Simulation summary

rhombohedral ScGaO3 (R-3) | DFT (LDA) | crystallographic density D_x: 5.252 g/cm3 | average nearest-neighbour interatomic distance: 1.947 Å | cell length a: 5.108 Å | c-axis length: 13.65 Å | mean distance d_avg of the 6 nearest atoms from the Ga site: 1.993 Å